Q: What does r2SCAN give for Hf2GeN in P63/mmc?
A: The perceptual lightness L* is 78, the redness (a*) is 1, the colour coordinate b* is 0.00 and the chroma (C*ab) is 1.

Task: estimate the r²SCAN+rVV10 result for C9H10ClNO2 in P-1.
Answer: second-order elastic constant C24 1.0 GPa, second-order elastic constant C25 4.0 GPa, second-order elastic constant C26 7.7 GPa, second-order elastic constant C34 -2.6 GPa, second-order elastic constant C35 6.3 GPa and second-order elastic constant C36 3.1 GPa

Task: estimate the r²SCAN+rVV10 result for C3H14FGe2InN2O7 in P-1.
Answer: n(In 5p) per atom summed over filled states 0.8, normalized first moment of the occupied In 5p projected density of states about the VBM -2.73 eV, n(Ge 4s) per atom summed over filled states 0.5, normalized first moment of the occupied Ge 4s projected density of states about the VBM -7.18 eV, n(Ge 4p) per atom summed over filled states 1.0 and normalized first moment of the occupied Ge 4p projected density of states about the VBM -3.98 eV

Task: estimate the r²SCAN+U+rVV10 result for CoRe2O8·4H2O in P-1.
Answer: B/G 1.94, compressional wave velocity 3.00 km s⁻¹, transverse speed of sound 1.66 km s⁻¹, mean acoustic wave velocity 1.85 km s⁻¹, Debye temperature θD 248 K and κph,min 0.71 W m-1 K-1

Task: estimate the r2SCAN result for Ga2 Pt1 Sr2 in C2/m (remark: metallic, and in good metals electrons carry most of the heat).
Answer: B/G 2.41, compressional wave velocity 3.38 km s⁻¹, transverse speed of sound 1.75 km s⁻¹, mean acoustic wave velocity 1.96 km s⁻¹, Debye temperature θD 195 K and κph,min 0.43 W m-1 K-1

Q: What does r²SCAN+U give for Br6 Np1 Rb2 Tl1 in P2_1/c?
A: The total magnetic moment per atom is 0.40 μB per atom.

Q: What does r²SCAN+rVV10 give for Ta2NbS6 in C2/m?
A: The electronic DOS at the Fermi energy is 0.39 per eV per atom.

Q: What does r2SCAN give for Ge1 In1 Rh2 in Pmmn?
A: The plasma energy is 4.74 eV, the r.m.s. Fermi speed is 6.47 ×10⁵ m/s, the product of electrical resistivity ρ and carrier mean free path λ is 15.2 ×10⁻¹⁶ Ω m², the lowest plasma frequency ωp is 3.73 eV, the largest principal plasma frequency is 5.18 eV and the resistivity–mean free path product along the best axis is 12.0 ×10⁻¹⁶ Ω m².

Task: estimate the r²SCAN+SOC result for Br7 Cu7 P12 S9 in P6_3mc.
Answer: spin splitting ΔEVB 0.00 meV and spin splitting ΔCB 0.00 meV

Q: What does r²SCAN+rVV10 give for Cs1 Hg1 I4 In1 in P2_1/m?
A: The absolute value of eQV_zz/h at the indium nucleus is 68.8 MHz and the In NQR frequency ν_NQR (highest line) is 11.0 MHz.

Q: What does HSE06 give for Fe2 Mn1 P1 in I-4?
A: The calculated energy band gap is 0.00 eV.

Task: estimate the r2SCAN result for Ca1 Ir2 Ni4 in I4/mmm.
Answer: logarithmic derivative of the magnetic moment with respect to volume 11.7 and bulk modulus of elasticity 184 GPa

Q: What does r2SCAN give for F1 La1 O3 Se1 in P2_1/c?
A: The second-order elastic constant C46 is -7.6 GPa.

Q: What does r²SCAN+rVV10 give for As1 Ba2 Pd2 Sb1 in P-6m2?
A: The absolute value of eQV_zz/h at the antimony nucleus is 196 MHz, the Sb NQR frequency ν_NQR (highest line) is 58.8 MHz, the EFG tensor eigenvalue Vzz for As is -15.9 ×10²¹ V/m², the ηQ(As) is 0.00, the absolute value of eQV_zz/h at the arsenic nucleus is 120 MHz and the As NQR frequency ν_NQR (highest line) is 59.8 MHz.

Q: What does r2SCAN give for LaPaN2Te in I4mm?
A: The average QTAIM atomic volume of La is 20.4 Å3, the average QTAIM atomic volume of Pa is 19.1 Å3, the average QTAIM atomic volume of N is 13.4 Å3 and the average QTAIM atomic volume of Te is 39.5 Å3.

Task: estimate the r2SCAN result for As1 O4 Yb1 in I4_1/amd.
Answer: n(Yb 5d) per atom summed over filled states 1.1, normalized first moment of the occupied Yb 5d projected density of states about the VBM -3.17 eV, n(Yb 4f) per atom summed over filled states 13, normalized first moment of the occupied Yb 4f projected density of states about the VBM -1.28 eV, n(As 4s) per atom summed over filled states 0.5 and normalized first moment of the occupied As 4s projected density of states about the VBM -8.31 eV

Q: What does r2SCAN give for RbAuH3 in I4/mmm?
A: The average QTAIM atomic volume of Rb is 27.2 Å3, the average QTAIM atomic volume of Au is 28.4 Å3 and the average QTAIM atomic volume of H is 8.5 Å3.

Task: estimate the r²SCAN+rVV10 result for Ge1 Rb1 Sb1 Te3 in P2_1/m.
Answer: m*_DOS (electrons) 0.70 m_0, conduction-band effective DOS at 300 K 1.5e+19 per cm³, energy separation between the two lowest conduction bands 0.31 eV, effective mass of a hole (m*h) 0.48 m_0, mh* (DOS) 1.6 m_0 and effective density of states in the valence band at 300 K 5.2e+19 per cm³

Task: estimate the r²SCAN+U result for Na2 O6 Pu1 Sc1 in R-3.
Answer: average QTAIM atomic volume of Na 8.5 Å3, average QTAIM atomic volume of Sc 8.4 Å3, average QTAIM atomic volume of Pu 12.9 Å3 and average QTAIM atomic volume of O 14.8 Å3

Task: estimate the r²SCAN+rVV10 result for AuIn6Bi2 in P2/m.
Answer: electronic DOS at the Fermi energy 0.36 per eV per atom

Q: What does r2SCAN give for Ag7PSe6 in P213?
A: The n(Ag 4d) per atom summed over filled states is 9.8, the normalized first moment of the occupied Ag 4d projected density of states about the VBM is -3.44 eV, the n(P 3p) per atom summed over filled states is 2.9, the n(Se 4p) per atom summed over filled states is 4.7 and the normalized first moment of the occupied Se 4p projected density of states about the VBM is -2.90 eV.

Task: estimate the r2SCAN result for ScZrCoCu in F-43m.
Answer: shortest Sc–Cu bond length 2.78 Å and shortest Zr–Co bond length 2.78 Å

Task: estimate the r2SCAN result for Cu2 In4 La1 in Pnma.
Answer: ΔEf -0.34 eV per atom

Task: estimate the r2SCAN result for Cu1 P1 in Cmcm.
Answer: n(Cu 3d) per atom summed over filled states 9.7, centroid of the occupied Cu 3d PDOS (EF = 0) -3.62 eV, n(P 3p) per atom summed over filled states 3.8 and centroid of the occupied P 3p PDOS (EF = 0) -4.81 eV